compound & space group & system & theory & remark & result \\
\hline
Ba8Sb3P & Amm2 & - & PBEsol & doubtful: the cell and its end members may not have kept one structure & energy of mixing from Ba2Sb and Ba2P in the I4/mmm structure 14.35 meV/atom \\
Mn2SnS4 & Cmmm & - & HSE06 & - & volume 20.5 Å³/atom \\
cubic Laves phase TiCr2 & - & +0.5% uniaxial strain along [111] & EV93 & - & density of states within about 0.2 eV of the Fermi level 0.522 states/eV per atom \\
PtPbF6 & R-3 & on the lattice of PdPbF6 & r2SCAN & without LO-TO splitting & top optical phonon 594 cm-1 \\